Within HSE06 ΔSCF on r2SCAN+rVV10 geometries, an O atom (in C2H5O; bonded to C, and to Hf of the surface; accepting an H bond from O) of reacted EtOH (split into C2H5O (on Hf) and H (on O)) on bare, unpassivated amorphous HfO$_{2}$ (coverage = 0.84/nm2) (remark: its lab check passed, but had no case like this; one small patch, and a learned potential made the glass; other products may be lower) is found to have an O 1s BE (vs. E$_{vac}$ of the adsorbate-free surface, one-point calibration to experiment) of 536.36 eV and an O 1s binding energy shift relative to the substrate peak of 0.74 eV.